DFT results

Task: estimate the r2SCAN with HSE06 band edges result for a phosphorus substitutional on aluminum in AlN (remark: such peaks were too low in GaN).
Answer: luminescence band maximum for radiative capture of a hole by the defect with charge -2 3.82 eV